DFT results

Q: What does r2SCAN give for banalsite (Na2BaAl4Si4O16) (No. 45) (temperature: 300 K)?
A: The κL is 2.7 W/(m K), the lattice thermal conductivity without isotope scattering is 2.7 W/(m K), the lattice thermal conductivity at a crystallite size of 100 nm is 2.3 W/(m K), the thermal diffusivity α (lattice only) is 1.3 mm²/s, the constant-volume heat capacity is 2.06 MJ/(m³ K) and the heat-capacity-weighted relative anharmonic linewidth (% of phonon frequency) is 2.1.

Task: estimate the r2SCAN result for PtSiS (No. 29) (temperature: 300 K).
Answer: third- to second-order force ratio F3/F2 in percent at classical thermal displacements 11, four-phonon scattering as a percentage of all scattering of heat-carrying phonons 4 and percentage of lattice thermal conductivity from wave-like tunnelling 0.00

Task: estimate the PBEsol+SOC result for L12 ScIr3.
Answer: temperature coefficient of resistivity at 300 K 0.36 % per K, 77 K resistivity 4.1 μΩ-cm, 8 nm wire resistivity at 300 K along the best of three axes 33 μΩ-cm, current-weighted MFP at 300 K 3.4 nm, Drude scattering time τ at 300 K 6.2 fs and κe (Wiedemann–Franz, 300 K) 31 W/(m K)

Q: What does r2SCAN give for Sm2O2Se (P-3m1)?
A: The square root of the per-axis mean-square displacement (MSD) of Sm at 0 K is 0.031 Å, the square root of the per-axis mean-square displacement (MSD) of O at 0 K is 0.055 Å and the square root of the per-axis mean-square displacement (MSD) of Se at 0 K is 0.039 Å.

Task: estimate the r2SCAN result for LaY2TaO7 (No. 63).
Answer: square root of the per-axis mean-square displacement (MSD) of La at 298 K 0.071 Å, square root of the per-axis mean-square displacement (MSD) of Y at 298 K 0.066 Å, square root of the per-axis mean-square displacement (MSD) of Ta at 298 K 0.056 Å and square root of the per-axis mean-square displacement (MSD) of O at 298 K 0.078 Å

Task: estimate the PBEsol+SOC result for TaW (No. 11).
Answer: λep 0.37, percentage of the electron-phonon coupling constant λ from the three lowest branches 34 %, Tc 0.16 K, Tc^aniso 0.19 K, McMillan superconducting critical temperature 0.19 K and Allen–Dynes Tc 0.19 K

Task: estimate the r²SCAN+rVV10 result for In3PS3 (No. 31) (temperature: 300 K).
Answer: median phonon MFP for thermal transport 29 nm, median phonon group velocity (heat-carrying modes) 1.7 km/s and median relaxation time τ of the heat carriers 18 ps

Task: estimate the HSE06 result for In2Te2Se (I41md).
Answer: optical permittivity ε_opt 5.81, refractive index 2.41, birefringence 0.077, electronic zero-frequency reflectivity R(0) 0.171 and high-frequency polarizability α∞ 29.4 Å³ per formula unit